Simulation summary

1. tetragonal Sc3Pt2In (P4/mmm, tetragonal): DFT (r2SCAN) (remark: doubtful: the k-mesh, or the interpolation on it, may be too coarse) incompressibility 70 GPa